non-crystalline Ga-Zn oxide of metal composition Ga:Zn = 1:1, O atom (bonded to 1 Ga and 3 Zn; 3.06 Å from the defect) at an O vacancy holding one H (charge +1; as H on metal; the missing O was bonded to 2 Ga and 2 Zn; nearest metals Zn at 1.6 Å, Zn at 1.9 Å, Ga at 3.1 Å, Zn at 3.1 Å and Ga at 3.2 Å)
functional: r2SCAN
remark: not checked against measurements; a learned potential made the glass; includes a lasting rearrangement of the glass; without the cell's charged background, about 0.2 eV higher per unit of positive charge; with the core hole its sign may differ
O 1s binding energy shift without final-state effects, relative to the O average in the defect-free film: 0.18 eV
change in the atom's initial-state O 1s binding energy on introducing the defect: -0.18 eV

non-crystalline In-Ga oxide of metal composition In:Ga = 1:2, O atom (bonded to 1 In and 2 Ga; 3.06 Å from the defect) at an O vacancy (charge +2; the missing O was bonded to 1 In and 2 Ga; nearest metals Ga at 2.1 Å, In at 2.1 Å, Ga at 2.2 Å, Ga at 2.6 Å and Ga at 3.4 Å)
functional: r2SCAN
remark: not checked against measurements; a learned potential made the glass; includes a lasting rearrangement of the glass; without the cell's charged background, about 0.2 eV higher per unit of positive charge; with the core hole its sign may differ
O 1s binding energy shift without final-state effects, relative to the O average in the defect-free film: 0.06 eV
change in the atom's initial-state O 1s binding energy on introducing the defect: -0.03 eV

low-density non-crystalline InGaZnO4 (mass density 5.53 g/cm³), O atom (bonded to 2 In and 1 Zn; 3.61 Å from the defect) at an O vacancy (charge +2; the missing O was bonded to 1 In, 2 Ga and 1 Zn; nearest metals Ga at 2.1 Å, Ga at 2.2 Å, In at 2.5 Å, Zn at 2.8 Å and Ga at 3.7 Å)
functional: r2SCAN
remark: not checked against measurements; a learned potential made the glass; without the cell's charged background, about 0.2 eV higher per unit of positive charge; with the core hole its sign may differ
O 1s binding energy shift without final-state effects, relative to the O average in the defect-free film: -0.41 eV
change in the atom's initial-state O 1s binding energy on introducing the defect: 0.09 eV

amorphous mixed oxide of indium, gallium and zinc in the atomic proportions 1:3:6, O atom (bonded to 1 Ga and 2 Zn; 3.02 Å from the defect) at an O vacancy holding one H (charge +1; as H on metal; the missing O was bonded to 2 Ga and 2 Zn; nearest metals Ga at 1.9 Å, Zn at 2.1 Å, Zn at 2.5 Å, Ga at 3.0 Å and Zn at 3.1 Å)
functional: r2SCAN
remark: not checked against measurements; a learned potential made the glass; without the cell's charged background, about 0.2 eV higher per unit of positive charge; with the core hole its sign may differ
O 1s binding energy shift without final-state effects, relative to the O average in the defect-free film: -0.43 eV
change in the atom's initial-state O 1s binding energy on introducing the defect: 0.05 eV

amorphous In-Ga-Zn oxide (In:Ga:Zn = 2:1:2), O atom (bonded to 2 In and 2 Zn; 3.43 Å from the defect) at interstitial H (charge +1; as a hydroxyl; nearest metals Zn at 2.4 Å, Zn at 2.5 Å, In at 2.8 Å, Ga at 3.0 Å and In at 3.1 Å)
functional: r2SCAN
remark: not checked against measurements; a learned potential made the glass; without the cell's charged background, about 0.2 eV higher per unit of positive charge; with the core hole its sign may differ
O 1s binding energy shift without final-state effects, relative to the O average in the defect-free film: 0.13 eV
change in the atom's initial-state O 1s binding energy on introducing the defect: 0.20 eV

amorphous mixed oxide of indium, gallium and zinc in the atomic proportions 5:1:3, O atom (bonded to 1 Ga and 2 Zn; 2.74 Å from the defect) at interstitial H (charge -1; as H on metal; nearest metals Zn at 1.6 Å, Zn at 1.7 Å, Zn at 2.9 Å, In at 2.9 Å and Ga at 3.0 Å)
functional: r2SCAN
remark: not checked against measurements; a learned potential made the glass; usually not the lowest form at this charge; without the cell's charged background, about 0.2 eV higher per unit of positive charge; with the core hole its sign may differ
O 1s binding energy shift without final-state effects, relative to the O average in the defect-free film: -0.73 eV
change in the atom's initial-state O 1s binding energy on introducing the defect: -0.11 eV

non-crystalline Ga-Zn oxide of metal composition Ga:Zn = 1:5, O atom (bonded to 1 Ga and 3 Zn; 3.54 Å from the defect) at an O vacancy holding one H (charge -1; as H on metal; the missing O was bonded to 1 Ga and 2 Zn; nearest metals Zn at 1.8 Å, Zn at 2.1 Å, Zn at 2.7 Å, Zn at 2.7 Å and Ga at 2.9 Å)
functional: r2SCAN
remark: not checked against measurements; a learned potential made the glass; metals trap two of the electrons, and in HSE06 such forms are almost never as stable as charge +1; without the cell's charged background, about 0.2 eV higher per unit of positive charge; with the core hole its sign may differ
O 1s binding energy shift without final-state effects, relative to the O average in the defect-free film: 0.42 eV
change in the atom's initial-state O 1s binding energy on introducing the defect: 0.04 eV

non-crystalline Ga2O3, O atom (bonded to 3 Ga; 3.04 Å from the defect) at interstitial H (charge -1; as a hydroxyl; nearest metals Ga at 2.6 Å, Ga at 2.6 Å, Ga at 2.8 Å, Ga at 2.9 Å and Ga at 3.1 Å)
functional: r2SCAN
remark: not checked against measurements; a learned potential made the glass; metals trap two of the electrons, and in HSE06 such forms are almost never as stable as charge +1; includes a lasting rearrangement of the glass; without the cell's charged background, about 0.2 eV higher per unit of positive charge; with the core hole its sign may differ
O 1s binding energy shift without final-state effects, relative to the O average in the defect-free film: 0.08 eV
change in the atom's initial-state O 1s binding energy on introducing the defect: -0.03 eV

non-crystalline In-Ga oxide of metal composition In:Ga = 1:1, O atom (neighbours Ga at 1.83 Å (which has 4 O), Ga at 1.83 Å (4 O), In at 2.11 Å (6 O)), defect-free quenched configuration #1
functional: r2SCAN
remark: not checked against measurements; a learned potential made the glass
O 1s binding energy shift without final-state effects, relative to the O average in the defect-free film: 0.78 eV

amorphous mixed oxide of indium, gallium and zinc in the atomic proportions 1:3:2, O atom (bonded to 1 In, 1 Ga and 1 Zn; 1.69 Å from the defect) at interstitial H (charge -1; as a hydroxyl; nearest metals Zn at 2.4 Å, In at 2.7 Å, Ga at 2.7 Å, Zn at 2.7 Å and In at 2.8 Å)
functional: r2SCAN
remark: not checked against measurements; a learned potential made the glass; metals trap two of the electrons, and in HSE06 such forms are almost never as stable as charge +1; includes a lasting rearrangement of the glass; without the cell's charged background, about 0.2 eV higher per unit of positive charge; with the core hole its sign may differ
O 1s binding energy shift without final-state effects, relative to the O average in the defect-free film: -0.08 eV
change in the atom's initial-state O 1s binding energy on introducing the defect: 0.13 eV

amorphous mixed oxide of indium, gallium and zinc in the atomic proportions 1:1:2, O atom (bonded to 1 In, 1 Ga and 2 Zn; 3.91 Å from the defect) at an O vacancy holding two H (charge +2; as one H on metal and a hydroxyl; the missing O was bonded to 1 In and 3 Zn; nearest metals Zn at 2.0 Å, Zn at 2.0 Å, In at 2.1 Å, Zn at 2.4 Å and Zn at 3.6 Å)
functional: r2SCAN
remark: not checked against measurements; a learned potential made the glass; without the cell's charged background, about 0.2 eV higher per unit of positive charge; with the core hole its sign may differ
O 1s binding energy shift without final-state effects, relative to the O average in the defect-free film: 0.23 eV
change in the atom's initial-state O 1s binding energy on introducing the defect: 0.11 eV

amorphous mixed oxide of indium, gallium and zinc in the atomic proportions 2:2:1, O atom (bonded to 2 In, 1 Ga and 1 Zn; to 1 In, 1 Ga and 1 Zn without the defect; 3.31 Å from the defect) at interstitial H (charge -1; as a hydroxyl; nearest metals Zn at 2.5 Å, In at 2.7 Å, Zn at 2.7 Å, In at 3.0 Å and Ga at 3.1 Å)
functional: r2SCAN
remark: not checked against measurements; a learned potential made the glass; metals trap two of the electrons, and in HSE06 such forms are almost never as stable as charge +1; without the cell's charged background, about 0.2 eV higher per unit of positive charge; with the core hole its sign may differ
O 1s binding energy shift without final-state effects, relative to the O average in the defect-free film: 0.11 eV
change in the atom's initial-state O 1s binding energy on introducing the defect: 0.05 eV

amorphous mixed oxide of indium, gallium and zinc in the atomic proportions 4:1:1, O atom (bonded to 4 In; 2.66 Å from the defect) at an O vacancy holding one H (charge +1; as H on metal; the missing O was bonded to 4 In; nearest metals In at 2.0 Å, In at 2.1 Å, In at 2.2 Å, In at 2.8 Å and In at 3.7 Å)
functional: r2SCAN
remark: not checked against measurements; a learned potential made the glass; without the cell's charged background, about 0.2 eV higher per unit of positive charge; with the core hole its sign may differ
O 1s binding energy shift without final-state effects, relative to the O average in the defect-free film: -0.19 eV
change in the atom's initial-state O 1s binding energy on introducing the defect: 0.27 eV

amorphous Ga-Zn oxide (Ga:Zn = 2:1), O atom (neighbours Ga at 1.90 Å (which has 4 O), Ga at 1.93 Å (5 O), Zn at 2.05 Å (6 O), Zn at 2.12 Å (4 O)), defect-free, quenched sample 1
functional: r2SCAN
remark: not checked against measurements; a learned potential made the glass
O 1s binding energy shift without final-state effects, relative to the O average in the defect-free film: -0.15 eV

non-crystalline In-Zn oxide of metal composition In:Zn = 1:2, O atom (bonded to 4 In; 3.19 Å from the defect) at an O vacancy (charge 0; the missing O was bonded to 3 In and 1 Zn; nearest metals In at 1.2 Å, Zn at 2.1 Å, In at 2.3 Å, In at 3.1 Å and In at 3.2 Å)
functional: r2SCAN
remark: not checked against measurements; a learned potential made the glass; the structure isn't a minimum in HSE06; with the core hole its sign may differ
O 1s binding energy shift without final-state effects, relative to the O average in the defect-free film: -0.32 eV
change in the atom's initial-state O 1s binding energy on introducing the defect: 0.13 eV

non-crystalline In-Zn oxide of metal composition In:Zn = 1:1, O atom (bonded to 2 In and 2 Zn; 3.41 Å from the defect) at an O vacancy (charge +2; the missing O was bonded to 1 In and 3 Zn; nearest metals Zn at 2.0 Å, Zn at 2.2 Å, Zn at 2.5 Å, In at 2.6 Å and Zn at 3.4 Å)
functional: r2SCAN
remark: not checked against measurements; a learned potential made the glass; without the cell's charged background, about 0.2 eV higher per unit of positive charge; with the core hole its sign may differ
O 1s binding energy shift without final-state effects, relative to the O average in the defect-free film: -0.34 eV
change in the atom's initial-state O 1s binding energy on introducing the defect: 0.14 eV